First-principles data

Compound  System  Functional  Remark  Relative change in ideal tensile strength, (σ$_{max}$ − σ$_{max}$(clean GB))/σ$_{max}$(clean GB) [%]
Mn in place of Cu at a Σ5 symmetric tilt grain boundary in FCC Cu (boundary plane (210), tilt axis [001])  GB area per Mn atom 0.14 nm², pulled perpendicular to the GB at 0 K with Poisson contraction suppressed, GBs spaced 12 Å apart in a 30-site bicrystal of minimum transverse size 3.6 Å  DFT (r2SCAN)  not checked against measurements; too small to tell from the scatter between runs  -5.0